DFT results

Calculations on Ge1 Mn2 Si1 (100) [P21, No. 4] (9.3 Å thick) with DFT (PBE) yield an E_vac − EF of 4.3 eV. Calculations on a slab cut parallel to the (111) plane of Rh (thickness ~11 Å, Pt replacing the outermost Rh atoms) with DFT (r2SCAN) yield an E_vac − EF of 5.5 eV.